DFT results

Compound & System & Theory & Remark & Shortest Ta-N bond length between adsorbate and surface [Å] \\
\hline
Ta(NtBu)(NEt2)3 adsorbed on bare cubic TaN(100), distorted & molecular adsorption, coverage 0.43 nm⁻² & rev-vdW-DF2 & the thin slab distorts; the surface is metastable, as it has a lower form & 1.93 \\
TaF$_{5}$ on clean TiN(100) & molecular adsorption, coverage 0.86 nm⁻² & vdW-DF2 & - & 2.06 \\